Simulation summary

Q: What does SevenNet-l3i5 (machine-learned potential) give for a substitutional Sn impurity at the Si site (SnSi) (next to 10 Mo) in ordered W0.5Mo4.5Ge2Si (P1, triclinic) (1-in-4 replacement)?
A: The substitution energy is 1.75 eV.

Task: estimate the r2SCAN meta-GGA result for a substitutional Ta impurity at the Sc site (TaSc) (site 3 of 3) in Cu4Sc3Y (P4/mmm, tetragonal) (1-in-12 replacement).
Answer: substitution energy 1.17 eV